Compound; Space group; Theory; Softest optical mode frequency at q = 0 (negative if unstable) [1/cm]
rhombohedral InPO₃; R3m; LDA; 65.06